Calculated properties

Compound  Symmetry  System  Functional  Remark  Result
4H-SiC  P6$_{3}$mc  silicon-site germanium complexed with silicon-site vanadium, 4H polytype, charge 0, spin 1/2, on the hexagonal site of Si and the quasi-cubic site of Si, about Cs symmetry, nucleus: V with 4 C at 1.95 to 1.98 Å, part of the defect and with the most spin  r2SCAN on HSE06 geometries  transition-metal guests' couplings missed their lab check; the orbital term is left out, and may be large  isotropic hyperfine constant a$_{iso}$ of vanadium-51 -14.1 MHz; dipolar ⁵¹V hyperfine coupling T (A∥ = a$_{iso}$ + 2T) -82.0 MHz
single Mg adatom on the Ru(10$\bar{1}$0) surface  -  -  transition-state theory on RPBE with PBEsol's prefactor  the same calculation in r2SCAN+rVV10 missed its lab check on barriers; the program warned about an electronic state; the slab's magnetism may be an artefact  single-path hopping rate in the second most favourable direction at 25 °C 8.9 s⁻¹; single-path hopping rate in the second most favourable direction at 100 °C 1900 s⁻¹; single-path hopping rate in the second most favourable direction at 250 °C 870000 s⁻¹; single-path hopping rate in the second most favourable direction at 400 °C 2.6e+07 s⁻¹
gas-phase oxidative addition of CH$_{4}$ to Pt(PF$_{3}$)$_{3}$ to form PtH(CH$_{3}$)(PF$_{3}$)$_{3}$  -  -  ωB97X-D3(BJ)  the path may end in a higher isomer of the product  Hirshfeld atomic charge q(Pt) in the product 0.12 e
rutile SnO$_{2}$  P4$_{2}$/mnm  tin-site tantalum complexed with a tin vacancy defect (TaSn–VSn), charge -2, spin 1/2, about C1 symmetry, nucleus: O with 3 Sn at 2.07 to 2.08 Å, 2.63 Å from the atom with the most spin  DFT-HSE06  -  oxygen-17 hyperfine interaction tensor eigenvalue closest to zero -1.05 MHz; ¹⁷O principal hyperfine coupling constant (middle by magnitude) -1.75 MHz; ¹⁷O A-tensor eigenvalue of largest magnitude -35.0 MHz; A$_{iso}$^core(¹⁷O) 9.11 MHz
gas-phase protolysis MnCp2 + CH3SH → Mn(CH3S)Cp + CpH  -  -  ωB97M-V//ωB97X-D3(BJ)  this method missed its lab check on transition metals' reaction enthalpies; a ground state's spin is unsure  reaction enthalpy ΔH$_{r}$ (298 K) 26.8 kJ mol⁻¹; ΔG of reaction at 100 °C and 1 bar 18.3 kJ mol⁻¹; ΔG of reaction at 200 °C and 1 bar 16.3 kJ mol⁻¹; ΔG of reaction at 300 °C and 1 bar 14.5 kJ mol⁻¹; ΔG of reaction at 400 °C and 1 bar 12.7 kJ mol⁻¹
the aqueous cleavage of the Si-O bond of Si(CH3)F2-OSiH3 (a cluster model of a low-k organosilicate) by HF with H3O⁺  -  3 further explicit waters, etchant at 1 mol/L, its parts already together, associative path  r2SCAN-D4/SMD//B3LYP-D4  this method missed its lab check  ΔG$_{RC}$ relative to isolated reactants (T = 25 °C) 37.3 kJ mol⁻¹; ΔG‡(TS1) vs. separated reactants (Si–F formation + H transfer, 25 °C) 63.9 kJ mol⁻¹; ΔG for forming the first intermediate, an adduct, from the separate reactants at 25 °C 61.9 kJ mol⁻¹; Gibbs energy ΔG at 25 °C of transition state 2 (2 hydrogen transfers) referenced to infinitely separated reactants 54.8 kJ mol⁻¹; free energy of intermediate 2 (an adduct) with respect to the isolated reactants at 25 °C 50.1 kJ mol⁻¹; ΔG(TS3, Si–O cleavage) vs. separated reactants at 25 °C 58.0 kJ mol⁻¹
aqueous cleavage of the Si-As bond of SiF3-AsH2 (a cluster model of arsenic-doped silicon) by water  -  3 additional explicit water molecules, pure water, associative mechanism  B3LYP-D4/C-PCM  this method missed its lab check  rise in G at 25 °C evaluated between the same two points as the ωB97M-V barrier 53.3 kJ mol⁻¹
hexagonal La$_{2}$O$_{3}$  -  lanthanum-site cobalt (CoLa), charge +2, spin 3, about Cs symmetry, nucleus: O with 1 Co at 1.79 Å and 3 La at 2.60 to 2.77 Å, 1.79 Å from the atom with the most spin, mean of 2 alike  DFT-HSE06  a lower, rearranged state exists  p-orbital spin population in the atom's PAW sphere 0.401 electrons
theta-Al$_{2}$O$_{3}$  -  aluminum-site hafnium complexed with an aluminum vacancy defect (HfAl–VAl), charge -1, spin 1/2, on the Al site with 4 O at a mean 1.77 Å and the Al site with 6 O at a mean 1.93 Å, about Cs symmetry, nucleus: O with 4 Al at 1.80 to 2.07 Å, 2.62 Å from the atom with the most spin, mean of 2 alike  DFT-HSE06  -  oxygen-17 hyperfine interaction tensor eigenvalue closest to zero -1.14 MHz; ¹⁷O principal hyperfine coupling constant (middle by magnitude) -1.19 MHz; ¹⁷O A-tensor eigenvalue of largest magnitude -18.6 MHz; A$_{iso}$^core(¹⁷O) 4.48 MHz
tantalum aluminum carbide Ta$_{2}$AlC  P6$_{3}$/mmc  bismuth diffusion by exchange with a vacancy, substituting for Al, as a complex with a vacant Al site  RPBE on r2SCAN geometries  the same calculation in r2SCAN missed its lab check; may not be converged with the cell's size  activation energy of diffusion at a fixed vacancy concentration 0.15 eV
monoclinic P21/c Hf$_{0.5}$Zr$_{0.5}$O$_{2}$  -  in-plane cell vectors of the polar phase's (011) plane scaled by -3% biaxial strain, own orientation of lowest energy, one special quasi-random Hf$_{16}$Zr$_{16}$O$_{64}$ cell  r2SCAN+rVV10  not checked against measurements  calculated E$_{g}$ 4.52 eV
polar orthorhombic HfO$_{2}$  Pca2$_{1}$  oxygen-site carbon complexed with hafnium-site silicon (CO–SiHf), charge -1, spin 1/2, on the O site with 4 Hf at a mean 2.18 Å, about C1 symmetry, nucleus: O with 1 Si at 1.69 Å and 2 Hf at 2.07 to 2.24 Å, 2.64 Å from the atom with the most spin  DFT-HSE06  this charge is never the stable one; the electron may be partly the host's own  isotropic hyperfine parameter a for ¹⁷O -12.6 MHz; axial component of the ¹⁷O hyperfine tensor, (A∥ − A$_{iso}$)/2 -4.85 MHz; oxygen-17 quadrupole coupling constant (QCC) 3.46 MHz; asymmetry parameter η 0.73; integrated spin magnetization in the atom's Voronoi volume 0.030 electrons; s-orbital spin population in the atom's PAW sphere 0.002 electrons
fourth transition state in the aqueous cleavage of the Ti-N bond of Ti(NH2)3-NHTi(NH2)3 (a cluster model of a nitrogen-rich nitride of Ti) by H2O2 (keeping its O-O bond)  -  3 further explicit waters, etchant at 1 mol/L, a path on which the metal first binds the new group; at this point: Ti-N breaks  ωB97M-V/SMD//B3LYP-D4  -  Ti-N WBO (bond to leaving group) 0.03; net atomic charge of the titanium centre from intrinsic atomic orbitals 1.27 e; intrinsic atomic orbital (IAO) charge of the departing nitrogen -0.94 e
non-crystalline In–Ga–Zn oxide with [In]:[Ga]:[Zn] = 3:1:1  -  O atom (bonded to 2 In and 1 Ga at 1.92 to 2.17 Å), quenched sample no. 5, free of defects  LAK on r2SCAN geometries  such values missed their lab check; a learned potential made the glass  ¹⁷O C_Q 5.60 MHz
beta-Ga$_{2}$O$_{3}$  C2/m  oxygen-site fluorine complexed with gallium-site iron (FO–FeGa), lowest formation energy configuration for each q  DFT-r2SCAN  the pair may not be bound; not checked against measurements  relaxation volume in charge state +2 with the Fermi level at the valence band maximum 0.5 Å3; charge-state +2 relaxation volume, Fermi level pinned to the conduction band edge 14.9 Å3
non-crystalline GeS$_{2}$  -  one CO2 molecule, transition-state structure in one cell's limiting constriction, whose centre lies 2.67 Å from the nearest atom of the undistorted network, shortest contact 2.88 Å from guest C to host S  r2SCAN+rVV10  a learned potential made the glass  Bader charge q$_{mol}$ of the molecule -0.07 e; internuclear distance of the longest bond in the molecule 1.170 angstrom; largest shift in position of a host atom 0.81 angstrom; glass-network distortion energy ΔE$_{dist}$ 0.34 eV
vanadium nitride VN  P$\bar{6}$m2  osmium hopping between interstitial positions  optB86b-vdW on r2SCAN geometries  not checked against measurements  E$_{m}$ in the (001) plane 1.42 eV; migration barrier in all three dimensions 1.50 eV; dissolution energy of Os at the rate-limiting saddle point (reference: bulk osmium) 14.23 eV; E$_{int}$ − E$_{min}$, with E$_{int}$ for the true interstitial and E$_{min}$ for the lowest-energy form, on a host site 1.14 eV; E$_{m}$ for the direct interstitial mechanism, solute never residing on a host site 0.67 eV
niobium interstitial in amorphous Ta$_{4}$N  -  seeded in the largest open-volume sites and relaxed, site-averaged  RPBE on r2SCAN geometries  not checked against measurements; a learned potential made the glass  heat of solution relative to bulk Nb 0.14 eV
hydroxylated bixbyite In$_{2}$O$_{3}$(111) substrate with 3.4 × 10¹⁴ bridging OH groups/cm²  -  N atom (in C8H24N4Ta; bonded to 2 C and Ta, and to In of the surface) of the adsorbed product of the step O-H* + Ta(NMe2)5 → O-Ta(NMe2)4* + HNMe2, surface coverage 0.56 nm⁻²  PBEsol ΔSCF on r2SCAN+rVV10 geometries  not checked against measurements; the product may have lower forms  core-level N 1s binding-energy shift relative to N bonded to 2 C and Ta in gaseous Ta(NMe2)5, a mean over 5 such atoms -0.64 eV
ordered Hf$_{0.5}$Zr$_{0.5}$O$_{2}$  Pc  hafnium-site strontium (SrHf), polar orthorhombic phase, Hf and Zr in alternate (001) planes, charge 0, atom: O with 1 O at 1.49 Å, 1 Hf at 2.13 Å, 1 Zr at 2.19 Å and 1 Sr at 2.61 Å, 2.6 Å from the defect  r2SCAN ΔSCF  such values missed their lab check  initial-state O 1s binding-energy shift with respect to the corresponding site in the pristine crystal 3.11 eV
ZnO (P63mc) with Be on 1.39% of the Zn sites (5.9×10²⁰ cm⁻³)  -  periodic array of neutral dopants, at the undoped r2SCAN lattice, no spin-orbit coupling  TASK on r2SCAN geometries  not checked against measurements  doped-to-undoped conduction band velocity ratio at the filling level for one electron per dopant, corrected for supercell band folding 0.99; Bloch spectral weight of the unfolded CB where E$_{F}$ would lie if each dopant donated one electron 99 %; Be-projected weight of the conduction band at the E$_{F}$ expected for one electron per dopant 0.2 %; host CB weight on the substitution site before doping (at E$_{F}$ for one electron per dopant) 0.7 %
indium phosphide InP  F$\bar{4}$3m  Ti substituting for In at the P core of a 90° Shockley partial, Burgers vector 1/6⟨112⟩, line along ⟨110⟩, glide plane (111), core structure: glide set, with the double-period reconstruction, one defect per 16.7 Å of line  HSE06 on r2SCAN geometries  not checked against measurements  ground-state charge of the core-segregated defect with E$_{F}$ at the middle of the band gap 0.00 e; ground-state charge of the defect in bulk material away from the dislocation, E$_{F}$ at the middle of the band gap 0.00 e; core-site defect level (0/-1) above bulk E$_{v}$ 0.95 eV; Fermi level above the bulk VBM at which the defect in the bulk changes between charge states +1 and 0 0.59 eV
p(2×2) asymmetric-dimer reconstruction of clean Ge(100)  -  surface Ge atom (bonded to 3 Ge, and to C of the adsorbate; 0.4 Å below the adsorbate-free surface's top heavy atom) beside the adsorbed product of the step AlMe2(OiPr) → AlMe(OiPr)* + Me*, surface coverage 0.78 nm⁻²  r2SCAN ΔSCF on r2SCAN+rVV10 geometries  its lab check passed, but had no case like this; a 3p hole stands in for the 3d one; the product may have lower forms  Ge 3d5/2 binding energy (referenced to the vacuum level of the adsorbate-free surface, calibrated to one measured line) 33.81 eV; E$_{B}$(Ge 3d5/2) − E$_{B}$(substrate Ge 3d5/2) 0.01 eV; Ge 3d5/2 core-level shift excluding final-state screening, relative to the same line of the substrate -0.16 eV; final-state component of the Ge 3d5/2 CLS (referenced to the substrate line) 0.17 eV
second intermediate in the aqueous cleavage of the Ge-N bond of GeF3-NH2 (a cluster model of the oxidised surface of a nitride of Ge) by HF  -  3 further explicit waters, etchant at 1 mol/L, associative path; at this point: adduct  B3LYP-D4/C-PCM  -  Ge–N distance to the leaving group 1.923 angstrom